With transition-state theory on r²SCAN+rVV10, we obtain for tricarbonyl(trimethylenemethane)ruthenium adsorbed on α-cristobalite SiO2(101) surface with 4.9 OCH3 groups per nm² (1.63 nm² supercell, gas pressure 10 Pa) (remark: not checked against measurements) a log10 θ_mol,eq (fractional, non-reactive) at 250 °C of -8.7.
With transition-state theory on optB88-vdW//r²SCAN+rVV10, we obtain for tetrakis(dimethylamido)hafnium adsorbed on a full inhibitor layer of benzotriazole (bound by benzotriazole + OH* → C6H4N3* + H2O; 4.2 per nm²) on a-HfO2 slab with 6.7 surface OH per nm² (1.19 nm² periodic slab model) (remark: not checked against measurements; one patch of a glass that a learned potential made; with estimated vibrations) an Arrhenius activation energy for molecular desorption (250 °C) of 0.97 eV, a log10 of the rate coefficient for molecular desorption in s⁻¹ at 150 °C of 7.5, a log10 of the rate coefficient for molecular desorption in s⁻¹ at 250 °C of 9.7 and a log10 of the rate coefficient for molecular desorption in s⁻¹ at 350 °C of 11.2.
With rev-vdW-DF2//r²SCAN+rVV10, we obtain for H2 adsorbed on a full inhibitor layer of pivalic acid (bound by tBuCOOH → C5H9O2* + ½ H2; 3.8 per nm²) on clean Ru(0001) (1.57 nm² periodic slab model) (remark: r2SCAN+rVV10 missed its lab check on layers' densities and losses; a bond of the adsorbed molecule is much longer than in the gas) a non-dissociative adsorption energy (negative if bound) of -0.48 eV.
Calculations on tricarbonyl(trimethylenemethane)ruthenium adsorbed on a full inhibitor layer of dichlorodimethylsilane (bound by SiMe2Cl2 → SiC2H6Cl* + Cl*; 1.7 per nm²), less one molecule per cell, on pristine TiN(100) (1.78 nm² periodic slab model) with optB88-vdW//r²SCAN+rVV10 (remark: not checked against measurements; its electronic state is in doubt) yield a non-dissociative adsorption energy (negative if bound) of -1.16 eV.
Calculations on the reaction Al(iBu)3 → Al(iBu)2* + iBu* (Al(iBu)3 = triisobutylaluminium) at a full inhibitor layer of (dimethylamino)trimethylsilane (bound by SiMe3(NMe2) → SiC5H14N* + ½ H2; 2.0 per nm²) on clean W(110) (1.48 nm² supercell, gas pressure 10 Pa) with transition-state theory on rev-vdW-DF2//r²SCAN+rVV10 (remark: not checked against measurements; from a constrained structure, not a true saddle; the inhibitors move aside, over an unknown barrier; the product can fall back, so it assumes a further step that takes 1 s; with estimated vibrations) yield a base-10 logarithm of the per-site net rate in s⁻¹ at 150 °C, assuming no competing reactions of -27.0, a base-10 logarithm of the per-site net rate in s⁻¹ at 250 °C, assuming no competing reactions of -25.0 and a base-10 logarithm of the per-site net rate in s⁻¹ at 350 °C, assuming no competing reactions of -23.6.